Computed values

HgIn2Te2Se2 [P2, monoclinic]
functional: mBEEF
direction-averaged hole mass m_h (harmonic mean): 0.299 mₑ
mixing energy relative to HgIn2Se4 and HgIn2Te4 in the P-42m structure: 5.886 meV atom⁻¹

Sc2InYN4 [P2/m, monoclinic]
functional: DFT (LDA)
direction-averaged hole mass m_h (harmonic mean): 0.393 mₑ

HgGa4P4S [R3m, rhombohedral]
functional: DFT (LDA)
direction-averaged hole mass m_h (harmonic mean): 0.193 mₑ

Rb4AuBr2Cl [P2/m, monoclinic]
functional: DFT (LDA)
remark: doubtful
direction-averaged hole mass m_h (harmonic mean): 1.454 mₑ

GeSn4SeTe4 [I4mm, tetragonal]
functional: optB88-vdW
direction-averaged hole mass m_h (harmonic mean): 0.131 mₑ

CsNaSeF6 [P312, trigonal]
functional: PBEsol+D3(BJ)
remark: doubtful
direction-averaged hole mass m_h (harmonic mean): 4.308 mₑ

InGa5As6 [P3m1, trigonal]
functional: TASK
direction-averaged hole mass m_h (harmonic mean): 0.192 mₑ

HfSnPtSe6 [P312, trigonal]
functional: DFT-r2SCAN
direction-averaged hole mass m_h (harmonic mean): 0.942 mₑ

Li3Ti3Ir3SnSi2 [Imm2, orthorhombic]
functional: r2SCAN+D3(BJ)-ATM
remark: doubtful
direction-averaged hole mass m_h (harmonic mean): 0.821 mₑ

YAlO2S [P4mm]
functional: BLYP
remark: doubtful
direction-averaged hole mass m_h (harmonic mean): 0.854 mₑ

LiCaAs [P4/nmm, tetragonal]
functional: DFT-PBEsol
remark: doubtful
direction-averaged hole mass m_h (harmonic mean): 2.337 mₑ

Sr2ZnI6 [C2/m]
functional: rVV10
direction-averaged hole mass m_h (harmonic mean): 1.307 mₑ
polycrystalline shear modulus in the Voigt-Reuss-Hill approximation: 10.99 GPa
modulus of elasticity (Hill average): 28.37 GPa
ν (Hill average): 0.291

KNaH4N2 [Pm, monoclinic]
functional: r2SCAN+D4
remark: doubtful
direction-averaged hole mass m_h (harmonic mean): 1.453 mₑ

Ga2In2TeS3Se2 [P1, triclinic]
functional: MGGAC
remark: doubtful
direction-averaged hole mass m_h (harmonic mean): 1.303 mₑ

CaMg2S3 [P-3m1, trigonal]
functional: optB88-vdW
direction-averaged hole mass m_h (harmonic mean): 0.537 mₑ

RbKS [F-43m]
functional: DFT-PBEsol
remark: doubtful
direction-averaged hole mass m_h (harmonic mean): 2.699 mₑ

Sn2Ge2STe3 [R3m, rhombohedral]
functional: DFT (LDA)
direction-averaged hole mass m_h (harmonic mean): 0.389 mₑ

InGa2P2Sb [Imm2]
functional: MS2
remark: doubtful
direction-averaged hole mass m_h (harmonic mean): 0.130 mₑ

AcAg2BS4 [I222, orthorhombic]
functional: TPSS
direction-averaged hole mass m_h (harmonic mean): 0.459 mₑ

BeCuAgSnTe4 [I-4, tetragonal]
functional: DFT-r2SCAN
remark: doubtful: the gap is so narrow that the bands may be inverted
direction-averaged hole mass m_h (harmonic mean): 0.174 mₑ

InBiCl6 [P312, trigonal]
functional: rVV10
direction-averaged hole mass m_h (harmonic mean): 1.688 mₑ
polycrystalline shear modulus in the Voigt-Reuss-Hill approximation: 5.31 GPa
modulus of elasticity (Hill average): 13.97 GPa
c11: 27.94 GPa
c12: 14.08 GPa

Ca2MgS3 [P-3m1]
functional: DFT-PBEsol
direction-averaged hole mass m_h (harmonic mean): 0.499 mₑ
polycrystalline shear modulus in the Voigt-Reuss-Hill approximation: 42.46 GPa
modulus of elasticity (Hill average): 105.1 GPa
c11: 119.1 GPa
c12: 38.65 GPa

SrCaTi2N4 [P4mm, tetragonal]
functional: DFT-PBEsol
direction-averaged hole mass m_h (harmonic mean): 0.351 mₑ
polycrystalline shear modulus in the Voigt-Reuss-Hill approximation: 35.32 GPa
modulus of elasticity (Hill average): 97.56 GPa
c11: 181.2 GPa
c12: 176.6 GPa

Pb5S4Te [P3m1]
functional: DFT-PBEsol
direction-averaged hole mass m_h (harmonic mean): 0.640 mₑ
c11: 40.74 GPa
c12: 43.72 GPa
c13: 25.78 GPa
c33: 36.62 GPa